When C on Si's site next to Ga on Si's site in 4H-SiC [P63mc] (4H polytype, charge 0, spin 1/2, on the hexagonal site of Si and the quasi-cubic site of Si, about Cs symmetry) is calculated with r2SCAN on HSE06 geometries, the net spin on all the C atoms is 0.92 electrons, the net spin on all the Ga atoms is 0.04 electrons and the net spin on all the Si atoms is 0.03 electrons.